Crystal & Symmetry & Theory & Remark & E_f [eV atom⁻¹] \\
\hline
AlTa2C & R3m & r2SCAN & - & -0.61 \\
GaZn2Pd4Mg & P4/mmm & LDA & doubtful: it includes the strain energy of another functional's geometry & -0.64 \\
MgCdCs2I2Br4 & I4/mmm & HSE06 & doubtful: it includes the strain energy of another functional's geometry & -1.50 \\
Y3Si & Pm-3m & HSE06 & doubtful: it includes the strain energy of another functional's geometry & -0.20 \\
In3Ni3Rh3Sc2Y & Imm2 & r2SCAN+rVV10 & doubtful: it includes the strain energy of another functional's geometry & -0.61 \\
VBaO2 & R-3m & HSE06 & not the ground state & -2.32 \\
Zn3Cd2BeTe6 & P3m1 & r2SCAN & - & -0.51 \\
LiTaPtCd & F-43m & LDA & - & -0.34 \\
Au3Nb & P4/mmm & PET-OMat-S (machine-learned potential) & - & -0.12 \\
InTlFr2I6 & Fm-3m & PET-MAD-S 1.6+D3(BJ) (machine-learned potential) & - & -1.34 \\
AgAs & P-3m1 & HSE06 & doubtful: it includes the strain energy of another functional's geometry & 0.20 \\
TaHfN2 & P-3m1 & PET-OMAD-S (machine-learned potential) & - & -1.32 \\